Simulation summary

RPBE//rev-vdW-DF2 run on decomposition of surface-bound HCN to surface-bound CH and N on Ru(0001) already carrying 5.9 N adatoms per nm², 1.02 nm² of surface per periodic cell (remark: not checked against measurements) finished: reaction energy at infinite separation of the adsorbed species = -0.34 eV